First-principles data

formula; symmetry; method; result
monoclinic Sc3RbK2Te6; Cm; r2SCAN; "average distance from Rb to its 6 nearest neighbors 3.570 Å; average distance from K to its 6 nearest neighbors 3.549 Å"
monoclinic InRbI2; C2/c; r2SCAN; average distance from Rb to its 6 nearest neighbors 3.656 Å
monoclinic Au2RbCs5Br4; C2; r2SCAN; "average distance from Rb to its 6 nearest neighbors 3.536 Å; average distance from Cs to its 6 nearest neighbors 3.641 Å"
monoclinic SnCaRb2O4; P2/m; r2SCAN; average distance from Rb to its 6 nearest neighbors 2.871 Å
monoclinic Au2Rb5CsBr4; C2/m; r2SCAN; "average distance from Rb to its 6 nearest neighbors 3.487 Å; average distance from Cs to its 6 nearest neighbors 3.577 Å"